formula; case; method; maximum long-time d-shell magnetic moment in the paramagnetic phase [μB]; largest instantaneous d-shell magnetic moment [μB]
sanmartinite (ZnWO₄); substitutional Cu on the W site (Cu_W), 1 in 4; PBEsol+DMFT; 0.000; 0.885